HSE06 ΔSCF run on Si₃N₄/Al₀.₂₅Ga₀.₇₅N stack with interfaces on the polar Al₀.₂₅Ga₀.₇₅N faces, Ga atom (bonded to 1 H at 1.86 Å and 4 N at 1.97 to 2.02 Å; bonded to the added H; 5.8 Å into the Al0.25Ga0.75N from the interface at the metal face (0001) of Al0.25Ga0.75N) at interstitial H (charge -1; 5.1 Å into the Al0.25Ga0.75N from the interface at the metal face (0001) of Al0.25Ga0.75N) in a stack (remark: atoms' shifts narrowly missed their lab check; one small model of the interface) finished: core-level Ga 2p binding-energy shift (relative to the mean line inside the Al0.25Ga0.75N without the defect) = -0.70 eV
LAK on r²SCAN geometries run on amorphous In-Ga oxide (In:Ga = 1:5), Ga atom (bonded to 4 O at 1.82 to 1.87 Å) (the highest in coupling of 3 such), defect-free, quenched sample 4 (remark: such values missed their lab check; a learned potential made the glass) finished: quadrupole coupling C_Q of ⁷¹Ga = 18.9 MHz
PBEsol ΔSCF on r²SCAN geometries run on hafnium zirconate (Pc, monoclinic), F_O-Sr_Hf, polar orthorhombic phase, Hf and Zr in alternate (001) planes, charge -1, on the O site with 2 Hf at 2.04 to 2.13 Å and 1 Zr at 2.17 Å, atom: Zr with 6 O at 2.03 to 2.32 Å and 1 F at 2.15 Å, 2.1 Å from the defect (remark: such values missed their lab check, which had only other elements) finished: core-level Zr 3d binding-energy shift (relative to the perfect crystal) = 0.00 eV
RPBE//rev-vdW-DF2 run on CHOH adsorbed on Ir(211) precovered with 1.6 (Cp) per nm², 1.82 nm² cell (remark: the same calculation in rev-vdW-DF2 missed its lab check on clean surfaces; the clean surface's cell may differ in width) finished: change in adsorption energy from the clean surface (positive if weaker) = 0.03 eV
DFT (r2SCAN) run on monoclinic HfO2 (P21/c), S on O's site next to Sn on Hf's site, charge +2, on the O site with 3 Hf at 2.04 to 2.14 Å finished: Bader charge of O (one atom 2.1 Å from the defect's centre) = -1.34 e, Bader charge of O (one atom 2.2 Å from the defect's centre) = -1.29 e, Bader charge of O (one atom 2.3 Å from the defect's centre) = -1.33 e, Bader charge of Hf (mean over 2 atoms 2.5 Å from the defect's centre) = 2.56 e, Bader charge of O (one atom 2.7 Å from the defect's centre) = -1.29 e, Bader charge of O (one atom 2.8 Å from the defect's centre) = -1.27 e
PBE0-D3(BJ)/SMD//B3LYP-D4 run on aqueous Si-O scission with H₃PO₄ as the etching species (SiF₃-OSi(OH)₃ cluster for SiO₂), 6 additional explicit water molecules, 1 M etchant, associative mechanism (remark: this method missed its lab check; a lower path may exist) finished: Gibbs energy barrier at 25 °C (largest rise from the reactants or any minimum reached first) = 42.7 kJ/mol, log10 of the Eyring rate per bond in s⁻¹ (25 °C, 1 mol/L of etchant) = 5.3
harmonic transition-state theory on RPBE//rev-vdW-DF2 run on SiHCl₃(ads) → SiCl₃(ads) + H(ads) on Si-terminated PtSi(011), axes b < a < c, at an Pt precoverage of 17.7 nm⁻², surface cell area 1.58 nm² (remark: an adsorbed state may be short-lived; it may split as it lands; the saddle is mainly another motion than the bond's breaking; may be too fast, as any rise to the separated fragments isn't counted; the reactant is unbound in this method, so this means little) finished: log10 of the forward rate constant in s⁻¹ (200 °C) = 11.9, log10 of the forward rate constant in s⁻¹ (300 °C) = 11.9, log10 of the forward rate constant in s⁻¹ (400 °C) = 12.0
hybrid DFT (HSE06) run on amorphous SiO₂ on an amorphous InGaZnO₄ substrate, added S atom (bonded to 1 Si at 2.13 Å, 1 Ga at 2.31 Å and 1 In at 2.60 Å; 0.7 Å into the amorphous InGaZnO4 from the interface) at an O vacancy with added S (charge 0; 0.7 Å into the amorphous InGaZnO4 from the interface) in a stack (remark: one small model of the interface) finished: intrinsic-atomic-orbital (IAO) charge of S (ground state) = -0.41 e